Calculated properties

free-standing monolayer h-BN with a four-atom hole (one N and its three neighbours) whose 6 rim atoms each carry one H, in a periodic sheet of 74 atoms / HSE06-D3(BJ) on r2SCAN+rVV10 geometries / computed gap between the filled and empty levels at Γ 5.49 eV